DFT results

Q: What does r²SCAN+rVV10 give for monoclinic Ta5S8 (C2/m, No. 12)?
A: The atomic volume is 18.0 Å3/atom.

Q: What does G0W0 with spin-orbit coupling give for trigonal V5Rb3O14 (P31m, No. 157)?
A: The calculated energy band gap is 3.73 eV.

Q: What does r2SCAN meta-GGA give for Ba16Cu15GaO24 (Cm)?
A: The calculated energy band gap is 1.79 eV.

Q: What does r2SCAN meta-GGA give for a triclinic Cu8Ba8O19(0 0 1) slab (P1, No. 1)?
A: The E_surf is 0.76 J/m2.

Task: estimate the r2SCAN meta-GGA result for an isolated Re impurity in rhombohedral TaHfC2 (R-3m, No. 166).
Answer: heat of solution of rhenium on the tantalum sublattice 1.21 eV, solution energy of Re on the Ta site at saturation 1.34 eV and volume change per Re atom substituting for Ta -2.4 Å³

Q: What does r2SCAN meta-GGA give for a tetragonal BaCN2(1 1 2) slab (I4/mcm, No. 140)?
A: The E_surf is 0.51 J/m2.

Q: What does r2SCAN meta-GGA give for the (110) surface of B19 TiPd (Pmma)?
A: The vacuum work function is 3.98 eV.

Q: What does r²SCAN+rVV10 give for tetragonal ordered BeTe0.75Se0.25 (P-4m2, No. 115)?
A: The bulk modulus B is 65 GPa.

Task: estimate the r²SCAN+rVV10 result for cubic La4Si3 (I-43d, No. 220).
Answer: bulk modulus B 54 GPa

Q: What does r2SCAN meta-GGA give for hexagonal Al3Hf5 (P63/mcm, No. 193)?
A: The majority-minus-minority spin polarisation of the current is -5 %, the minimum plasma frequency over all directions is 2.31 eV, the maximum directional plasma frequency ωp,max is 2.63 eV, the resistivity × mean free path (ρλ) is 21.2 10⁻¹⁶ Ω m², the resistivity times electron mean free path along the axis where the product is smallest is 17.2 10⁻¹⁶ Ω m² and the ρλ along the worst axis is 24.1 10⁻¹⁶ Ω m².

Task: estimate the r2SCAN meta-GGA result for orthorhombic BiRbClF3 (Pbca, No. 61).
Answer: volumetric mass density 5.31 g/cm3, formation energy with respect to competing phases 26 meV per atom and cohesion energy 3.63 eV/atom

Q: What does r2SCAN meta-GGA give for tetragonal BeCu2GeTe4 (I-4, No. 82)?
A: The electronic dielectric permittivity εel (r2SCAN meta-GGA) is 14.04.

Task: estimate the r²SCAN+rVV10 result for monoclinic Al2Te4O11 (P21/c, No. 14).
Answer: volumetric mass density 5.13 g/cm3, formation energy with respect to competing phases 14 meV per atom and cohesion energy 4.65 eV/atom

Q: What does r2SCAN meta-GGA give for hexagonal CoFe4Th (P-6m2, No. 187)?
A: The E_surf for the lowest-energy termination of the most easily formed face is 1.33 J/m2 and the WF of the most easily formed facet in its most stable termination is 2.88 eV.

Task: estimate the HSE06 hybrid DFT result for orthorhombic SnScCuS3 (Cmc21, No. 36).
Answer: calculated lowest direct bandgap 2.13 eV and calculated band gap with SOC 1.96 eV

Task: estimate the r2SCAN meta-GGA result for monoclinic BiNdBa2O6 (C2/m, No. 12) (remark: 4f moments left out).
Answer: net spin moment 0.00 μB per atom

Task: estimate the HSE06+D3 result for triclinic Pd7MgSe16O40 (P-1, No. 2).
Answer: calculated band gap with SOC 3.06 eV, volumetric mass density 4.86 g/cm3 and formation energy with respect to competing phases 12 meV per atom

Task: estimate the r2SCAN meta-GGA result for orthorhombic CuY2O4 (Cmce, No. 64).
Answer: largest atom-resolved magnetic moment 0.50 μB and Js 0.00 T

Task: estimate the r2SCAN meta-GGA result for an orthorhombic PbSr2O4(1 1 1) slab (Pbam, No. 55).
Answer: ΔE_H* (anion site) -1.17 eV

Q: What does HSE06 hybrid DFT give for trigonal Nb2Ba4O9 (P321, No. 150)?
A: The net spin moment is 0.00 μB per atom.

Q: What does r2SCAN meta-GGA give for orthorhombic TaPdBa4O8 (Cmmm, No. 65)?
A: The largest atom-resolved magnetic moment is 0.58 μB, the Js is 0.00 T and the energy gain of the FM state over the most stable alternative spin configuration is -42 meV per magnetic atom.

Q: What does r2SCAN meta-GGA give for G-phase Co16Nb6Ge7?
A: The ΔEf is -0.21 eV/atom.

Task: estimate the HSE06 hybrid DFT result for Ba17HgCr12S36 (P1).
Answer: calculated energy band gap 1.70 eV

Q: What does HSE06 hybrid DFT give for K2SiS3 (C2/m)?
A: The calculated energy band gap is 3.83 eV.